DFT results

We ran harmonic transition-state theory on optB88-vdW//rev-vdW-DF2 on the reaction Ti(NH3)Br3* → TiBr3* + NH3* on N/Ti-terminated TiN(100) (remark: the same calculation in rev-vdW-DF2 missed its lab check on barriers) and found that its log10 k$_{f}$(200 °C) in s⁻¹ is 5.7, its log10 k$_{f}$(300 °C) in s⁻¹ is 7.0 and its log10 k$_{f}$(400 °C) in s⁻¹ is 7.8.

When wurtzite Al0.75Sc0.25N with Ga on 8.33% of the cation sites ((0001) film at -2% biaxial strain, one quasi-random Al32Sc12Ga4N48 cell) is calculated with GGA-PBEsol (remark: not checked against measurements), the piezoelectrically stiffened longitudinal sound velocity along the c axis is 9.19 km/s.